DFT results

At the r2SCAN meta-GGA level, NbTaC₂ (space group R-3m) shows a mass that the first step takes up as Ni of 19.7 %.
At the r2SCAN meta-GGA level, Ta4AlC3 (space group P63/mmc) shows a mass that the first step takes up as Ni of 3.0 %.